First-principles data

formula & space group & case & theory & formation energy from the elements [eV atom⁻¹] & measured \\
\hline
orthorhombic Ca$_3$PdO$_4$ & No. 65 & - & r2SCAN+rVV10 & -2.57 & - \\
perovskite KMgF$_3$ & No. 221 & - & r2SCAN meta-GGA & -3.58 & - \\
tetragonal Cd$_4$P$_2$Se & No. 137 & - & r2SCAN meta-GGA & -0.30 & - \\
cubic La$_3$AlB & No. 221 & - & r2SCAN meta-GGA & -0.08 & - \\
orthorhombic LuTcMn$_2$B$_2$ & No. 65 & - & r2SCAN meta-GGA & -0.37 & - \\
TaBe2 & P6/mmm & - & r2SCAN meta-GGA & -0.23 & - \\
orthorhombic Ge(NH$_2$)$_2$ & No. 60 & - & r2SCAN+rVV10 & -0.25 & - \\
tetragonal YTeCl & No. 129 & - & r2SCAN meta-GGA & -2.04 & - \\
orthorhombic Ta$_2$Nb & No. 67 & - & DFT (PBE) & 0.00 & - \\
orthorhombic SbOBr & No. 54 & - & r2SCAN meta-GGA & -1.08 & - \\
cubic PdGeSe & No. 198 & - & r2SCAN+rVV10 & -0.42 & - \\
tetragonal Zr$_2$ZnH$_2$ & No. 139 & - & r2SCAN meta-GGA & -0.48 & - \\
monoclinic CaLuC₄ & C2/m & - & r2SCAN meta-GGA & -0.23 & - \\
tetragonal BeBr$_2$ & No. 137 & - & rev-vdW-DF2 & -1.01 & BeBr2 (Ibam): formation enthalpy = -356 kJ/mol (298 K) \\
LuPd2Ge2 & I4/mmm & - & DFT (PBEsol) & -0.76 & - \\
rhombohedral Ra$_3$Ho$_4$O$_9$ & No. 167 & no spin & r2SCAN meta-GGA & -3.47 & - \\
cubic LiCuSn & No. 216 & - & DFT (PBEsol) & -0.13 & - \\
tetragonal LaAlGe & No. 109 & - & DFT (PBE) & -0.71 & - \\
rhombohedral Ga$_3$SbO$_7$ & No. 161 & - & r2SCAN meta-GGA & -1.86 & - \\
monoclinic TaS$_2$ & No. 12 & - & optB86b-vdW & -1.11 & TaS2 (hexagonal): formation enthalpy = -354 kJ/mol, or -1.223 eV/atom (298 K) \\
rhombohedral Li$_6$BaZn$_2$ & No. 166 & - & r2SCAN meta-GGA & -0.03 & - \\
tetragonal AgAl$_2$AsSe$_2$ & No. 119 & - & r2SCAN+rVV10 & -0.65 & - \\
cubic LiMg$_2$Ge & No. 225 & - & r2SCAN meta-GGA & -0.13 & - \\
CsAg3S2 & C2/m & - & r2SCAN+rVV10 & -0.51 & - \\